With r²SCAN+rVV10, we obtain for a shorted capacitor of polar (Pca21) Hf0.5Zr0.5O2 (001) on Ti-ended TiN(111) and under W(110) (8 cation planes thick, ordered alloy, rock-salt TiN and bcc W strained to fit the film, abrupt single-domain model, polarization counted from cubic fluorite, polarized toward the top interface, at the interface that the polarization points toward) (remark: not checked against measurements) an areal density of contacts from the film's Hf to the electrode's W of 15.1 per nm², a shortest length of contacts from the film's Hf to the electrode's W of 2.83 Å and a mean length of contacts from the film's Hf to the electrode's W of 3.29 Å.

With r²SCAN+rVV10, we obtain for a ferroelectric Pca2_1 Hf0.5Zr0.5O2(001) film sandwiched between W(110) electrodes under short-circuit conditions (8 cation planes thick, ordered alloy, bcc W strained to fit the film, abrupt single-domain model, polarization counted from cubic fluorite, with Al in place of all the outermost cations and 1/2 O removed for each outermost cation at its top interface, polarized away from the top interface, at the interface that the polarization points toward) (remark: not checked against measurements) an areal density of contacts from the film's Hf to the electrode's W of 13.9 per nm², a shortest length of contacts from the film's Hf to the electrode's W of 2.88 Å and a mean length of contacts from the film's Hf to the electrode's W of 3.26 Å.

Calculations on an MFM capacitor at V = 0 (film: Pca21 Hf0.5Zr0.5O2 (001), both electrodes: WN (0001) with W termination) (8 cation planes thick, ordered alloy, NiAs-type WN strained to fit the film, abrupt single-domain model, polarization counted from cubic fluorite, at the interface that the polarization points away from) with r²SCAN+rVV10 (remark: not checked against measurements; the electrode is strained by up to 7.2%) yield an areal density of contacts from the film's Hf to the electrode's W of 15.1 per nm², a shortest length of contacts from the film's Hf to the electrode's W of 3.16 Å and a mean length of contacts from the film's Hf to the electrode's W of 3.51 Å.